{"formula": "orthorhombic Ca₂₄Mg₇PtO₃₂", "sg": "Fmmm", "xc": "DFT (r2SCAN)", "shear modulus G [GPa]": 80, "tensile modulus [GPa]": 198}
{"formula": "RuPdSi2", "sg": "P21", "xc": "DFT (r2SCAN)", "shear modulus G [GPa]": 87, "tensile modulus [GPa]": 230}
{"formula": "Heusler AgAuZn₂", "xc": "DFT (r2SCAN)", "shear modulus G [GPa]": 27, "tensile modulus [GPa]": 74}
{"formula": "monoclinic BeGa₂Al₂O₇", "sg": "P2₁", "xc": "DFT (r2SCAN)", "shear modulus G [GPa]": 128, "tensile modulus [GPa]": 323}
{"formula": "monoclinic K₁₉BaO(CN₂)₈F₃", "sg": "Cm", "xc": "r2SCAN+rVV10", "shear modulus G [GPa]": 15, "tensile modulus [GPa]": 39}
{"formula": "orthorhombic OsSiS", "sg": "Pmn2₁", "xc": "r2SCAN+rVV10", "shear modulus G [GPa]": 142, "tensile modulus [GPa]": 342}
{"formula": "monoclinic Cu₂CdSiSe₂S₂", "sg": "C2", "xc": "r2SCAN+rVV10", "shear modulus G [GPa]": 28, "tensile modulus [GPa]": 75}
{"formula": "tetragonal Hf₃Si₂", "sg": "P4/mbm", "xc": "DFT (r2SCAN)", "shear modulus G [GPa]": 105, "tensile modulus [GPa]": 255}